First-principles data

When the gas-phase dissociative ionization e⁻ + PtOF2 → PtOF + F⁺ + 2 e⁻ is calculated with CCSD(T)//ωB97X-D3(BJ) (remark: not checked against measurements; a ground state's spin is unsure), the thermochemical reaction threshold ΔE(0 K) is 19.99 eV.
We ran PBE0-D3(BJ)//ωB97X-D3(BJ) on the gas-phase dissociative ionization e⁻ + InH2(NH3) → InH(NH3) + H⁺ + 2 e⁻ (remark: not checked against measurements) and found that its thermochemical reaction threshold ΔE(0 K) is 15.26 eV.
We ran CCSD(T)//ωB97X-D3(BJ) on the gas-phase dissociative ionization e⁻ + Si(NMe2)2 → Si(NMe2) + NMe2⁺ + 2 e⁻ (remark: not checked against measurements; a ground state's spin is unsure; the ion is taken intact, though it has a lower isomer) and found that its thermochemical reaction threshold ΔE(0 K) is 12.53 eV.
When the gas-phase dissociative ionization e⁻ + GaH(OMe)2 → GaH(OMe) + OCH3⁺ (rearranged) + 2 e⁻ is calculated with PBE0-D3(BJ)//ωB97X-D3(BJ) (remark: not checked against measurements), the thermochemical reaction threshold ΔE(0 K) is 10.99 eV.
We ran PBE0-D3(BJ)//ωB97X-D3(BJ) on the gas-phase dissociative ionization e⁻ + MoO2(OH) → MoO2 + OH⁺ + 2 e⁻ (remark: not checked against measurements) and found that its thermochemical reaction threshold ΔE(0 K) is 17.72 eV.
We ran B2GP-PLYP-D3(BJ)//ωB97X-D3(BJ) on the gas-phase dissociative electron attachment e⁻ + GeCl2(NH2)2 → GeCl2(NH2)⁻ + NH2 (remark: not checked against measurements) and found that its thermochemical reaction threshold ΔE(0 K) is 0.55 eV.
When the gas-phase dissociative ionization e⁻ + TeH(iPr) → Te(iPr) + H⁺ + 2 e⁻ is calculated with B2GP-PLYP-D3(BJ)//ωB97X-D3(BJ) (remark: not checked against measurements; a structure keeps a stray imaginary mode), the thermochemical reaction threshold ΔE(0 K) is 16.20 eV.
When the gas-phase electron-impact dissociative ionization TaFCl2 + e⁻ → F⁺ + TaCl2 + 2e⁻ is calculated with PBE0-D3(BJ)//ωB97X-D3(BJ) (remark: not checked against measurements; a ground state's spin is unsure), the thermochemical reaction threshold ΔE(0 K) is 23.67 eV.
We ran r²SCAN-D4//ωB97X-D3(BJ) on ion-pair production in the gas phase (e + Mn(CO)3 → CO⁺ + Mn(CO)2⁻ + e) (remark: not checked against measurements; a ground state's spin is unsure) and found that its thermochemical reaction threshold ΔE(0 K) is 14.27 eV.
When the gas-phase dissociative ionization e⁻ + BHF → BF⁺ + H + 2 e⁻ is calculated with PBE0-D3(BJ)//ωB97X-D3(BJ) (remark: not checked against measurements), the thermochemical reaction threshold ΔE(0 K) is 13.08 eV.
When the gas-phase dissociative electron attachment e⁻ + InHMeCl → InMeCl + H⁻ is calculated with PBE0-D3(BJ)//ωB97X-D3(BJ) (remark: not checked against measurements), the thermochemical reaction threshold ΔE(0 K) is 2.17 eV.
When the gas-phase ion-pair formation e⁻ + ZnFBr → ZnF⁺ + Br⁻ + e⁻ is calculated with r²SCAN-D4//ωB97X-D3(BJ) (remark: not checked against measurements), the thermochemical reaction threshold ΔE(0 K) is 10.18 eV.
When the gas-phase electron-impact dissociative ionization e + RuClBr → RuBr⁺ + Cl + 2e is calculated with B2GP-PLYP-D3(BJ)//ωB97X-D3(BJ) (remark: not checked against measurements), the thermochemical reaction threshold ΔE(0 K) is 11.91 eV.
When the gas-phase dissociative electron attachment e⁻ + CHF2OCH3 → CHF2⁻ + OCH3 (parent molecule: difluoromethyl methyl ether) is calculated with PBE0-D3(BJ)//ωB97X-D3(BJ) (remark: not checked against measurements), the thermochemical reaction threshold ΔE(0 K) is 3.59 eV.
We ran B2GP-PLYP-D3(BJ)//ωB97X-D3(BJ) on the production of NH2⁻ plus Ti(NH2)3 by dissociative attachment of a free electron to vapor-phase Ti(NH2)4 (remark: not checked against measurements) and found that its thermochemical reaction threshold ΔE(0 K) is 3.08 eV.
We ran PBE0-D3(BJ)//ωB97X-D3(BJ) on the gas-phase dissociative electron attachment e⁻ + ZnCl2(py) → ZnCl(py) + Cl⁻ (py: pyridine) (remark: not checked against measurements) and found that its thermochemical reaction threshold ΔE(0 K) is 1.18 eV.
We ran r²SCAN-D4//ωB97X-D3(BJ) on the gas-phase dissociative electron attachment e⁻ + Sb(OMe)2 → Sb(OMe) + OCH3⁻ (remark: not checked against measurements) and found that its thermochemical reaction threshold ΔE(0 K) is 1.30 eV.
We ran ωB97M-V//ωB97X-D3(BJ) on the gas-phase dissociative ionization e⁻ + WO2(NMe2)2 → WO(NMe2)2 + O⁺ + 2 e⁻ (remark: not checked against measurements) and found that its thermochemical reaction threshold ΔE(0 K) is 20.81 eV.
We ran r²SCAN-D4//ωB97X-D3(BJ) on the gas-phase dissociative ionization e⁻ + SnHCl → SnH⁺ + Cl + 2 e⁻ (remark: not checked against measurements) and found that its thermochemical reaction threshold ΔE(0 K) is 11.35 eV.
We ran B2GP-PLYP-D3(BJ)//ωB97X-D3(BJ) on the gas-phase dissociative electron attachment e⁻ + SiCl3(NMe2) → SiCl2(NMe2)⁻ + Cl (remark: not checked against measurements) and found that its thermochemical reaction threshold ΔE(0 K) is 2.46 eV.
We ran ωB97M-V//ωB97X-D3(BJ) on the gas-phase ion-pair formation e⁻ + Co(iPr-amd) → Co⁻ + iPr-amd⁺ (rearranged) + e⁻ (iPr-amd: N,N'-diisopropylacetamidinato) (remark: not checked against measurements) and found that its thermochemical reaction threshold ΔE(0 K) is 7.78 eV.
When the WF4⁺ + NH2⁻ channel in the electron-impact ion-pair dissociation of gas-phase WF4(NH2) is calculated with r²SCAN-D4//ωB97X-D3(BJ) (remark: not checked against measurements), the thermochemical reaction threshold ΔE(0 K) is 11.84 eV.
When the gas-phase ion-pair formation e⁻ + AlMe2(NSi2H6) → AlMe2⁺ + NSi2H6⁻ + e⁻ is calculated with r²SCAN-D4//ωB97X-D3(BJ) (remark: not checked against measurements), the thermochemical reaction threshold ΔE(0 K) is 8.08 eV.
We ran ωB97M-V//ωB97X-D3(BJ) on dissociative electron ionisation of an isolated W(C6H6)(CO)3 molecule into W(CO)3⁺, neutral C6H6 and 2 outgoing electrons (remark: not checked against measurements) and found that its thermochemical reaction threshold ΔE(0 K) is 11.19 eV.
We ran r²SCAN-D4//ωB97X-D3(BJ) on the gas-phase DEA reaction PtBr2(CO) + e⁻ → PtBr(CO)⁻ + Br (remark: not checked against measurements) and found that its thermochemical reaction threshold ΔE(0 K) is -1.24 eV.
We ran r²SCAN-D4//ωB97X-D3(BJ) on the electron-induced breakup of a free RhI3 molecule into structurally rearranged RhI2⁺, a neutral iodine atom and 2 outgoing electrons (remark: not checked against measurements; includes a large, rough spin-orbit shift; a ground state's spin is unsure) and found that its thermochemical reaction threshold ΔE(0 K) is 10.77 eV.
When the gas-phase dissociative electron attachment e⁻ + SiMe(OH)3 → SiMe(OH)2⁻ + OH is calculated with r²SCAN-D4//ωB97X-D3(BJ) (remark: not checked against measurements), the thermochemical reaction threshold ΔE(0 K) is 4.71 eV.
When the gas-phase dissociative ionization e⁻ + BH2(NHtBu) → BH(NHtBu)⁺ + H + 2 e⁻ is calculated with B2GP-PLYP-D3(BJ)//ωB97X-D3(BJ) (remark: not checked against measurements), the thermochemical reaction threshold ΔE(0 K) is 10.58 eV.
We ran r²SCAN-D4//ωB97X-D3(BJ) on ion-pair production in the gas phase (e + NbF5(C2H4) → C2H4⁺ + NbF5⁻ + e) (remark: not checked against measurements) and found that its thermochemical reaction threshold ΔE(0 K) is 8.99 eV.
We ran r²SCAN-D4//ωB97X-D3(BJ) on the gas-phase dissociative ionization e⁻ + Hf(OMe)4(NHMe2) → Hf(OMe)4 + HNMe2⁺ + 2 e⁻ (remark: not checked against measurements) and found that its thermochemical reaction threshold ΔE(0 K) is 8.70 eV.
When the gas-phase ion-pair formation e⁻ + Hf(CH2Ph)Cl3 → Hf(CH2Ph)Cl2⁺ (rearranged) + Cl⁻ + e⁻ is calculated with PBE0-D3(BJ)//ωB97X-D3(BJ) (remark: not checked against measurements), the thermochemical reaction threshold ΔE(0 K) is 7.19 eV.
When the gas-phase ion-pair formation e⁻ + Mo(CO)(PMe3) → Mo(PMe3)⁻ + CO⁺ + e⁻ is calculated with B2GP-PLYP-D3(BJ)//ωB97X-D3(BJ) (remark: not checked against measurements; spin-contaminated; an electronic state is unsure), the thermochemical reaction threshold ΔE(0 K) is 15.97 eV.